## TiNbCu$_2$Si$_4$ [P4mm]
r2SCAN meta-GGA results
average Bader volume per Ti atom: 9.8 Å³
average Bader volume per Nb atom: 14.0 Å³
average Bader volume per Cu atom: 11.9 Å³
average Bader volume per Si atom: 15.7 Å³

## C$_9$H$_{24}$Cl$_2$N$_2$O [P$\bar{1}$]
r2SCAN+rVV10 results
average Bader volume per C atom: 8.4 Å³
average Bader volume per H atom: 5.8 Å³
average Bader volume per O atom: 16.6 Å³
average Bader volume per N atom: 10.3 Å³
average Bader volume per Cl atom: 35.6 Å³

## TaW$_4$ [I4/m]
r2SCAN meta-GGA results
average Bader volume per Ta atom: 14.1 Å³
average Bader volume per W atom: 16.8 Å³

## KAgB$_2$Cl$_8$ [R$\bar{3}$]
r2SCAN meta-GGA results
average Bader volume per K atom: 22.3 Å³
average Bader volume per Ag atom: 20.3 Å³
average Bader volume per B atom: 2.5 Å³
average Bader volume per Cl atom: 29.0 Å³

## LuO6Rb3Sb2 [P-3m1]
r2SCAN meta-GGA results
average Bader volume per Rb atom: 24.8 Å³
average Bader volume per Lu atom: 12.0 Å³
average Bader volume per Sb atom: 27.1 Å³
average Bader volume per O atom: 16.1 Å³

## Ca2MgIr4Ga3 [P-4m2]
r2SCAN meta-GGA results
average Bader volume per Ca atom: 13.4 Å³
average Bader volume per Mg atom: 5.7 Å³
average Bader volume per Ir atom: 26.9 Å³
average Bader volume per Ga atom: 14.5 Å³

## InGa$_3$Sn [P$\bar{1}$]
r2SCAN meta-GGA results
average Bader volume per In atom: 25.1 Å³
average Bader volume per Ga atom: 19.4 Å³
average Bader volume per Sn atom: 27.4 Å³

## HfV$_5$Mo$_6$ [Immm]
r2SCAN meta-GGA results
average Bader volume per Hf atom: 13.6 Å³
average Bader volume per V atom: 11.0 Å³
average Bader volume per Mo atom: 18.3 Å³

## Cs3KAu2Sb2 [Pm]
r2SCAN+rVV10 results
average Bader volume per Cs atom: 39.8 Å³
average Bader volume per K atom: 25.3 Å³
average Bader volume per Au atom: 34.8 Å³
average Bader volume per Sb atom: 49.0 Å³

## NiZr$_2$Se$_4$ [Cm]
r2SCAN meta-GGA results
average Bader volume per Ni atom: 13.4 Å³
average Bader volume per Zr atom: 13.6 Å³
average Bader volume per Se atom: 28.3 Å³

## C$_7$H$_4$Cu$_2$N$_6$ [P2$_1$2$_1$2$_1$]
r2SCAN+rVV10 results
average Bader volume per Cu atom: 15.5 Å³
average Bader volume per C atom: 9.8 Å³
average Bader volume per N atom: 13.0 Å³
average Bader volume per H atom: 5.9 Å³

## TlAgMgCl$_4$ [P2$_1$/m]
r2SCAN+rVV10 results
average Bader volume per Tl atom: 31.0 Å³
average Bader volume per Ag atom: 20.6 Å³
average Bader volume per Mg atom: 5.8 Å³
average Bader volume per Cl atom: 30.8 Å³

## MgHf$_3$Mn$_2$ [P4/mmm]
r2SCAN meta-GGA results
average Bader volume per Mg atom: 10.6 Å³
average Bader volume per Hf atom: 19.2 Å³
average Bader volume per Mn atom: 19.0 Å³

## CaRhSi$_3$ [I4mm]
r2SCAN meta-GGA results
average Bader volume per Ca atom: 13.0 Å³
average Bader volume per Rh atom: 22.7 Å³
average Bader volume per Si atom: 16.7 Å³

## KCaYBr$_6$ [P$\bar{3}$1c]
r2SCAN+rVV10 results
average Bader volume per K atom: 22.2 Å³
average Bader volume per Ca atom: 13.7 Å³
average Bader volume per Y atom: 14.7 Å³
average Bader volume per Br atom: 43.4 Å³

## CsMnCl3·2H2O [Pcca]
r2SCAN+U results
average Bader volume per Cs atom: 37.7 Å³
average Bader volume per Mn atom: 11.0 Å³
average Bader volume per O atom: 18.7 Å³
average Bader volume per H atom: 2.1 Å³
average Bader volume per Cl atom: 31.8 Å³

## Co$_2$IrPt [R$\bar{3}$m]
r2SCAN meta-GGA results
average Bader volume per Co atom: 10.5 Å³
average Bader volume per Ir atom: 15.6 Å³
average Bader volume per Pt atom: 15.9 Å³

## Cs$_2$CaInSb$_2$ [Ibam]
r2SCAN+rVV10 results
average Bader volume per Cs atom: 43.3 Å³
average Bader volume per Ca atom: 16.5 Å³
average Bader volume per In atom: 29.3 Å³
average Bader volume per Sb atom: 54.4 Å³

## PdCu$_4$Ga$_4$ [I4/mmm]
r2SCAN meta-GGA results
average Bader volume per Pd atom: 16.5 Å³
average Bader volume per Cu atom: 12.3 Å³
average Bader volume per Ga atom: 14.0 Å³

## barium monosilicide (BaSi) [Cmcm]
r2SCAN meta-GGA results
average Bader volume per Ba atom: 30.9 Å³
average Bader volume per Si atom: 32.4 Å³

## NaCaNbO$_4$ [Cmcm]
r2SCAN meta-GGA results
average Bader volume per Na atom: 9.0 Å³
average Bader volume per Ca atom: 12.1 Å³
average Bader volume per Nb atom: 11.8 Å³
average Bader volume per O atom: 18.1 Å³

## Fr$_2$LiYbCl$_6$ [Fm$\bar{3}$m]
r2SCAN+rVV10 results
average Bader volume per Fr atom: 39.0 Å³
average Bader volume per Li atom: 3.9 Å³
average Bader volume per Yb atom: 13.6 Å³
average Bader volume per Cl atom: 31.1 Å³

## Pd$_3$Bi$_2$As$_2$ [P2$_1$/c]
r2SCAN meta-GGA results
average Bader volume per Pd atom: 18.6 Å³
average Bader volume per Bi atom: 26.2 Å³
average Bader volume per As atom: 21.4 Å³

## ScHfCo [C2/m]
r2SCAN meta-GGA results
average Bader volume per Sc atom: 12.6 Å³
average Bader volume per Hf atom: 21.3 Å³
average Bader volume per Co atom: 22.1 Å³